Simulation summary

A Zn atom (bonded to 4 O; 3.50 Å from the defect) at interstitial H (charge -1; as H on metal; nearest metals Ga at 1.6 Å, Zn at 2.0 Å, Ga at 2.6 Å, Zn at 3.1 Å and In at 3.2 Å) in low-density a-InGaZnO4 (ρ = 5.53 g/cm³) was studied in DFT (r2SCAN) (remark: not checked against measurements; a learned potential made the glass; usually not the lowest form at this charge; without the cell's charged background, about 0.2 eV higher per unit of positive charge; with the core hole its sign may differ), where its initial-state zinc 1s core-electron binding energy minus its mean value in the film without defects equals -0.05 eV and its initial-state Zn 1s core-level binding energy shift relative to the same atom in the defect-free structure equals -0.23 eV.